Compound, Symmetry, Functional, Result
Y2Ni3AuSn4, P-4m2, r²SCAN, nearest neighbours (Ni–Sn) 2.44 Å; nearest neighbours (Au–Sn) 2.65 Å; nearest neighbours (Y–Sn) 3.29 Å
K2BaBe2F8, R-3m, r²SCAN, nearest neighbours (Be–F) 1.55 Å; nearest neighbours (Ba–F) 2.66 Å; nearest neighbours (K–F) 2.72 Å
Ca2Ir2Zn, C2/c, r²SCAN, nearest neighbours (Ir–Ir) 2.52 Å; nearest neighbours (Ir–Zn) 2.54 Å; nearest neighbours (Ca–Ir) 2.98 Å
BiAuOSe, P21, r²SCAN, nearest neighbours (Bi–O) 2.23 Å; nearest neighbours (Au–Se) 2.40 Å
ScHf5Co6, Cmmm, r²SCAN, nearest neighbours (Hf–Co) 2.72 Å; nearest neighbours (Sc–Co) 2.76 Å
FeCo3, C2/m, r²SCAN, nearest neighbours (Co–Co) 2.43 Å; nearest neighbours (Fe–Co) 2.43 Å
AgGe5Te6, C2/m, r2SCAN+rVV10, nearest neighbours (Ge–Te) 2.87 Å; nearest neighbours (Ag–Te) 2.92 Å
BaMg3Pd, Pm-3m, r²SCAN, nearest neighbours (Mg–Pd) 2.59 Å; nearest neighbours (Ba–Mg) 3.66 Å